Simulation summary

formula & symmetry & method & gap slope with pressure [meV/GPa] & theoretical gap slope with log volume [eV] & theoretical least direct gap slope with log volume [eV] & hydrostatic bulk modulus [GPa] \\
\hline
ilmenite-type MgSnO3 & R-3 & r2SCAN meta-GGA & 38.8 & -6.14 & -5.59 & 158 \\
BaAl$_2$S$_4$ & I422 & r2SCAN+rVV10 & 15.6 & -0.59 & 0.42 & 37.5 \\